Computed values

[r2SCAN+rVV10] α-cristobalite SiO2(101) surface with 4.9 single silanols/nm², etch step (*O)3SiH + HCl(g) → (*O)3SiCl + H2(g) (HCl replacing H), in-plane cell area of 1.63 nm²: zero-point correction to the activation barrier (from the adsorbed state) = -0.03 eV, zero-point correction to the transition-state energy (relative to the separated reactants) = 0.03 eV, zero-point correction to the adsorption energy before reaction = 0.05 eV, zero-point correction to the reaction energy (from the separated reactants to the separated products) = -0.11 eV
[r2SCAN+rVV10] Si(100)-(2×1), with one H on each dimer atom, etch step Cl2(g) → Cl (on its neighbour Si) + Cl (on the site's own Si), with the surface's Si-Si (the named bond) parted (the first reaction of Cl2 near the Si-Si dimer bond of (*Si)2(*SiH)SiH), 1.18 nm² cell: zero-point correction to the activation barrier (from the adsorbed state) = -0.01 eV, zero-point correction to the transition-state energy (relative to the separated reactants) = 0.00 eV, zero-point correction to the adsorption energy before reaction = 0.01 eV, zero-point correction to the reaction energy (from the separated reactants to the product) = 0.06 eV